Within LDA, B8 BeSe (pressurized to 2 GPa) is found to have a mean electron effective mass of 0.43 m_e.
Within PBEsol, CaBa2Sb2 (#164) is found to have a mean electron effective mass of 0.17 m_e.
Within r2SCAN, In5Al2P5As2 (Imm2) is found to have a mean electron effective mass of 0.11 m_e.
Within HISS, C10H14O4Pt (#2) (remark: doubtful) is found to have a mean electron effective mass of 2.61 m_e.
C2H6Se6 (P21/c) (-1.5% uniaxial strain along [010]) was studied in vdW-DF3-opt2, where its mean electron effective mass equals 1.72 m_e.
Within SCAN+rVV10, chrysene (C18H12) (pressurized to 0.5 GPa) is found to have a mean electron effective mass of 1.24 m_e.
Cs2LiCoI6 (P-3m1) was studied in r2SCAN (remark: doubtful), where its mean electron effective mass equals 1.32 m_e.
tetragonal FeBiO3 (ε_[100] = +3%, uniaxial) was studied in rev-vdW-DF2, where its mean electron effective mass equals 1.85 m_e.
Within revTPSS, CdIn2S4 (#227) is found to have a mean electron effective mass of 0.12 m_e. Experiment gives it an electron mass of 0.17 m_e (Faraday effect).
Within r2SCAN, Pb4SSeTe2 (Imma) (+3% shear strain between [010] and [001]) is found to have a mean electron effective mass of 0.15 m_e.
C2H10N2O5 (P21212) was studied in rVV10, where its mean electron effective mass equals 1.77 m_e.
TlCs2Cl5 (#107) (ε_[110] = +1.5%, uniaxial) was studied in PBEsol, where its mean electron effective mass equals 0.62 m_e.
Hf2Al2BaO8 (#147) (in the unit cell of BaAl2Ti2O8) was studied in LDA+U, where its mean electron effective mass equals 0.47 m_e.
Within r²SCAN+D3(BJ), C7H7FO4 (P-1) (remark: doubtful) is found to have a mean electron effective mass of 4.13 m_e.
Within r2SCAN, Mg2LaTaO6 (R3) (remark: doubtful) is found to have a mean electron effective mass of 2.38 m_e.
Within PBEsol, WIn6O12 (#148) (under uniaxial strain of +3.6% in the [0001] direction, other dimensions fixed) is found to have a mean electron effective mass of 0.22 m_e.
Tl4HClBr2 (#10) was studied in r2SCAN (remark: doubtful), where its mean electron effective mass equals 0.29 m_e.
Within AM05, Mg3Al2P4 (C2/c) is found to have a mean electron effective mass of 0.32 m_e.
Within LDA, Sr2Ge3O8 (#12) is found to have a mean electron effective mass of 0.35 m_e.
CBr4 (#15) (pressurized to 8 GPa) was studied in HSE06+D3, where its mean electron effective mass equals 1.22 m_e.
SnCd2Pb2Se5 (#2) was studied in r2SCAN, where its mean electron effective mass equals 0.31 m_e.
Within PBEsol+D3(BJ), SnGaKS4 (#82) is found to have a mean electron effective mass of 0.43 m_e.
ordered In0.2Ga0.2Al0.6P (#160) (under biaxial strain of +2.4% in the (0001) plane) was studied in PBEsol, where its mean electron effective mass equals 0.16 m_e.
Within LDA, Bi4As2Se3 (P-3m1) is found to have a mean electron effective mass of 0.09 m_e.